Computed values

Within HSE06, V2Al3Y3O12 (Ia-3d) is found to have a calculated VBM–CBM gap of 3.19 eV.